First-principles data

Zr<sub>4</sub>Ta<sub>2</sub>C<sub>5</sub>(110) [C2/m], film thickness 9.3 Å; DFT-r2SCAN; γ<sub>surf</sub>: 2.77 J m-2
La<sub>4</sub>InGa<sub>3</sub>(11-20) [R-3m], film thickness 13.3 Å; HSE12s (remark: doubtful: it includes the strain energy of another functional's geometry); γ<sub>surf</sub>: 0.92 J m-2
MgRhSb(110) [F-43m], film thickness 13.1 Å; DFT-r2SCAN; γ<sub>surf</sub>: 1.02 J m-2
ScCo6Ge6 [P6/mmm], (10-11) surface, 11.3 Å film; DFT-PBEsol; γ<sub>surf</sub>: 1.83 J m-2